We ran MACE-MPA-0 (machine-learned potential) on AgCd2GaO4 [Pmn21] and found that its bulk modulus is 88 GPa.
We ran GGA-PBEsol on NaIrTe2 [R3m, No. 160] and found that its bulk modulus is 48 GPa.
When SrZrPd2 [P4/mmm, No. 123] is calculated with GGA-PBEsol, the bulk modulus is 80 GPa.
When MnRhPtGa [F-43m, No. 216] is calculated with HSE06 hybrid DFT (remark: doubtful: the cell is unstable against strain in DFT), the bulk modulus is 181 GPa.